| Crystal | Symmetry | Theory | Remark | Orientationally averaged effective hole mass (harmonic average) [m_e] |
|---|---|---|---|---|
| ClIMg4P2 | R-3m | DFT-PBEsol | - | 0.369 |
| Hg3HfSe2Br6 | P21/c | AM05 | doubtful | 2.389 |